First-principles data

| Compound | Symmetry | Theory | Result |
|---|---|---|---|
| C7H8O4 | #14 | HSE06 | theoretical electronic band gap 6.27 eV |
| CuInZrS3 | P21/m | r2SCAN | Pugh's ductility index (B/G) 2.45; longitudinal sound velocity vL 3.67 km/s; sound velocity vT (shear mode) 1.89 km/s; mean sound speed 2.11 km/s; Debye temperature TD 224 K; κ_min 0.53 W/(m K) |